According to PBEsol, KNaSrSn (F-43m) has an elastic constant C44 of 15.80 GPa, a Poisson's ratio (Hill average) of 0.228, a longitudinal speed of sound in a polycrystal of 3.317 km/s, a transverse speed of sound in a polycrystal of 1.969 km/s and an elastic Debye temperature of 203.8 K.
According to HLE16, MgAl2Se4 (I-42m) has a hole mass (harmonic mean over directions) of 1.484 m_e.
According to r2SCAN, KRb3Pd2H4 (Amm2) has a calculated smallest direct gap of 1.424 eV.
At the r2SCAN level, Pb4SSe2Te (Cmmm) shows a lowest optical phonon at the zone centre (negative if imaginary) of 15.77 cm⁻¹.
At the HSE06 level, NaRbBi2S4 (C2) shows a lowest optical phonon at the zone centre (negative if imaginary) of 20.99 cm⁻¹.
According to RPA@r2SCAN, LiAgF2 (R-3m) has an energy of formation of -2.03 eV/atom.
According to PBEsol, Zr3TiZn2N2 (Pm) has a density of states within about 0.4 eV of the Fermi level of 0.487 states/eV per atom, a shear modulus (Hill average) of 77.41 GPa, a Young's modulus (Hill average) of 196.0 GPa, a highest zone-centre vibration of the computed cell of 575.3 cm⁻¹, an energy of mixing from Ti2ZnN and Zr2ZnN in the R-3m structure of 12.60 meV/atom and a Poisson's ratio (Hill average) of 0.266.
At the PBEsol+D3(BJ) level, Si2N2O (disilicon dinitride oxide) (Cmc21) (strained +2.25% in shear between [001] and [100]) shows a calculated band gap of 5.03 eV.